DFT results

Li6Ac2As3P (space group Cm); HSE06 hybrid DFT; mean bond length at the P site for 4-fold coordination 2.605 angstrom; mean bond length at the As site for 4-fold coordination 2.637 angstrom
K2ZnGe2O6 (space group C222_1), In_Zn defect, 1 out of 4; r2SCAN meta-GGA; ΔE_sub 1.70 eV
In3N2As (space group Cm), neutral V_In defect (site 4 of 6), cell size N_atoms = 36; DFT (PBEsol); N(E) within ~0.4 eV of EF 0.241 states/eV per atom
ZrNbRh6 (space group P63/mmc), neutral Zr vacancy, 48-atom cell, from the pure elements; r2SCAN meta-GGA; defect formation energy 5.30 eV
TiRu2Ni3Al4, (110) film, about 8 Å thick, with Pt for the outermost Al; MS-PBEl; vacuum work function 4.97 eV
Y5ScN6 (space group C2/m); M05; calculated band gap Eg 1.77 eV
(10-11) Co4Pd surface (space group P-3m1), t_film = 8.8 Å; DFT-LDA; vacuum work function 4.74 eV
In8Se7S (space group P3m1), neutral Se vacancy (site 7 of 7), 48-atom cell, from the pure elements; rVV10; defect formation energy 2.15 eV
calcium thiosilicate (space group Ama2); B1WC; calculated max. energy gap near EF 4.218 eV; calculated HOMO-LUMO energy gap ΔEHL 4.218 eV
ZrTa4C3 (space group P63/mmc), Ge substituting for C (site 1 of 2), 5.56% Ge; rSCAN; N(E) within ~0.4 eV of EF 0.476 states/eV per atom
rhodium triarsenide (space group Im-3), Fe_Rh defect, 1 out of 8; DFT (PBEsol); ΔE_sub 0.83 eV
(100) WRu3 surface (space group I4/mmm), t_film = 5.7 Å; r²SCAN+SOC; N(E) within ~0.2 eV of EF 1.141 states/eV per atom